Calculated properties

amorphous SiO2 with 4.1 OH per nm², tetrakis(dimethylamido)molybdenum adsorbed on a full inhibitor layer of acetic acid (bound by AcOH + OH* → C2H3O2* + H2O; 3.4 per nm²), less one molecule per cell,, 1.45 nm² cell
functional: transition-state theory on optB88-vdW//r2SCAN+rVV10
remark: not checked against measurements; one patch of a glass that a learned potential made; the slab has a lower form; with estimated vibrations
lg(k_des/s⁻¹), molecular desorption, T = 150 °C: 11.6